First-principles data

At the r²SCAN+rVV10 shifted to the HSE06 gap level, Mg2CdBr6·12H2O in #148 shows a refractive index perpendicular to the c axis at 589 nm of 1.68 and a real part of the refractive index for E ∥ c at 589 nm of 1.66.